First-principles data

1. ZrCoSi (space group P4/nmm), (100) face, 5.6 Å thick film: DFT-LDA (remark: doubtful: it includes the strain energy of another functional's geometry) surface energy 2.66 J/m2